Calculated properties

compound; space group; system; theory; remark; result
tetragonal Fe4Pt5Ni7; P-4m2; Ag at the Pt position (Ag_Pt) (next to 4 Fe and 8 Ni), 20% Ag-doped; PBEsol; -; "density of electronic states g(E) within roughly 0.4 eV on either side of the Fermi level 0.933 states/eV per atom; spin polarisation of the electronic states near the Fermi level -54.71 %; cell spin magnetic moment 18.19 μ_B; largest single-site spin moment (m_max) 3.033 μ_B"
alpha-lithium aluminium oxide; R-3m; neutral Li-site vacancy (V_Li), relative to the pure elements, supercell of 64 atoms; SevenNet-l3i5 (machine-learned potential); -; formation enthalpy 4.01 eV
trigonal BaGa2H2; P-3m1; O at the H position (O_H), substitution level 1/12; LDA; doubtful: it includes the strain energy of another functional's geometry; ΔE_sub -3.02 eV
orthorhombic ordered Sc0.8Al0.2N; Immm; -; RPBE; doubtful: the gap is so narrow that the bands may be inverted; harmonic average of the effective mass of holes over crystal directions 0.372 m_0
alpha-zirconium nitride iodide; -; two-dimensional crystal, 1L; r2SCAN+D3(BJ); -; ionization potential (IP) 6.19 eV
monoclinic TaWSe4; C2/m; two-dimensional crystal, 1L; MACE-MPA-0 (machine-learned potential); doubtful: it includes the strain energy of another functional's geometry; enthalpy of formation -0.71 eV atom⁻¹
tetragonal LaB5C; P4mm; -; PBEsol; -; density of electronic states g(E) within roughly 0.4 eV on either side of the Fermi level 0.238 states/eV per atom
trigonal SnSi2Ge3; P3m1; (11-20) surface plane, 8.1 Å film with H-terminated surfaces; PBEsol; -; E_surf with the bulk solid and H2 molecules as reference states 0.232 J/m²
trigonal GaAlNAs; P3m1; (11-20) surface plane, d_slab = 3.6 Å; PBE; -; electron affinity 3.29 eV
monoclinic ordered Sn0.5Ge0.5Bi2Te4; C2/m; two-dimensional crystal, 1L; HSE06@PBE; -; computed Eg 1.04 eV
MoAl12; Im-3; -; r2SCAN; -; density of electronic states g(E) within roughly 0.4 eV on either side of the Fermi level 0.312 states/eV per atom
CuAl2; P-3m1; Ag substituting for Cu, 1 in 9; PBEsol; doubtful; density of electronic states g(E) within roughly 0.4 eV on either side of the Fermi level 0.254 states/eV per atom
orthorhombic TaTiNb2O8; Pmmm; -; MACE-MPA-0 (machine-learned potential); doubtful: the cell and its end members may not have kept one structure; mixing energy relative to TaNb3O8 and TaTi3O8 in the Pmmm structure 10.35 meV atom⁻¹
monoclinic Ge2NPO; Cc; (010) surface plane, d_slab = 12.4 Å; PBE; -; electron affinity 4.31 eV
MoReS4; C2/m; sheet, 2 layers; PBE+D3(BJ); -; work function Φ 4.39 eV
monoclinic SbAsO4; P21/m; -; HSE06@PBE; -; computed Eg 4.61 eV